DFT results

Compound; Case; Functional; Remark; Result
gaseous BMe3(OH2); name: aquatrimethylboron; CCSD(T)//ωB97X-D3(BJ); "not checked against measurements; the ion is at best metastable; a dipole-bound anion wouldn't show in this basis"; adiabatic electron affinity (the anion is in loosely held pieces) -0.60 eV
gaseous CHF2O; name: difluoromethoxy radical; CCSD(T)//ωB97X-D3(BJ); -; adiabatic electron affinity 3.73 eV
gaseous AlMe2(OMe); name: methoxodimethylaluminium; B2GP-PLYP-D3(BJ)//ωB97X-D3(BJ); "not checked against measurements; the ion is at best metastable"; "adiabatic electron affinity -0.14 eV; anion vertical detachment energy 0.66 eV"
gaseous C4HF4 (SMILES FC1(F)[C]=CC1(F)F); -; ωB97M-V//ωB97X-D3(BJ); not checked against measurements; adiabatic electron affinity 2.75 eV
gaseous Mo(NtBu)2H; name: bis(tert-butylimido)hydridomolybdenum; ωB97M-V//ωB97X-D3(BJ); "not checked against measurements; a ground state's spin is unsure"; "adiabatic electron affinity 1.40 eV; anion vertical detachment energy 1.93 eV"
gaseous BCl3(NHMe2); name: trichloro(dimethylamine)boron; r2SCAN-D4//ωB97X-D3(BJ); "not checked against measurements; the ion is at best metastable; a dipole-bound anion wouldn't show in this basis"; adiabatic electron affinity (the anion is in loosely held pieces) -0.27 eV
gaseous (SiMe2OMe)2O; name: 1,3-dimethoxytetramethyldisiloxane; r2SCAN-D4//ωB97X-D3(BJ); "not checked against measurements; the ion is at best metastable"; "adiabatic electron affinity (the anion is in loosely held pieces) -0.18 eV; anion vertical detachment energy (the anion is in loosely held pieces) 3.74 eV"
gaseous YClI; name: chloroiodoyttrium; ωB97M-V//ωB97X-D3(BJ); not checked against measurements; adiabatic electron affinity 1.72 eV
gaseous SnMe3(OSiMe3); name: trimethyl(trimethylsiloxo)tin; r2SCAN-D4//ωB97X-D3(BJ); "not checked against measurements; the ion is at best metastable"; "adiabatic electron affinity -0.03 eV; anion vertical detachment energy 1.60 eV"
gaseous In(NHMe); name: (methylamido)indium; r2SCAN-D4//ωB97X-D3(BJ); "not checked against measurements; more diffuse functions might bind the anion more"; "adiabatic electron affinity 0.25 eV; anion vertical detachment energy 0.24 eV"
gaseous Ti(NH2)3; name: triamidotitanium; B2GP-PLYP-D3(BJ)//ωB97X-D3(BJ); "not checked against measurements; a ground state's spin is unsure; more diffuse functions might bind the anion more; the ion is at best metastable"; "adiabatic electron affinity -0.22 eV; anion vertical detachment energy 0.09 eV"
gaseous HfF4(thf); name: tetrafluoro(tetrahydrofuran)hafnium; ωB97M-V//ωB97X-D3(BJ); "not checked against measurements; the ion is at best metastable; a dipole-bound anion wouldn't show in this basis"; adiabatic electron affinity -0.42 eV
gaseous GaMe3(PH3); name: trimethyl(phosphine)gallium; B2GP-PLYP-D3(BJ)//ωB97X-D3(BJ); "not checked against measurements; the ion is at best metastable; a dipole-bound anion wouldn't show in this basis"; adiabatic electron affinity -0.30 eV
gaseous Ir(MeCp)(chd); name: (1,3-cyclohexadiene)(methylcyclopentadienyl)iridium; ωB97M-V//ωB97X-D3(BJ); "not checked against measurements; the ion is at best metastable"; "adiabatic electron affinity (the anion is rearranged) -0.82 eV; anion vertical detachment energy (the anion is rearranged) 1.24 eV"
gaseous GaMe2(CO); name: carbonyldimethylgallium; ωB97M-V//ωB97X-D3(BJ); not checked against measurements; adiabatic electron affinity 0.77 eV
gaseous SiCl(NH2)3; name: triaminochlorosilane; ωB97M-V//ωB97X-D3(BJ); "not checked against measurements; the ion is at best metastable"; "adiabatic electron affinity (the anion is in loosely held pieces) -0.94 eV; anion vertical detachment energy (the anion is in loosely held pieces) 3.05 eV"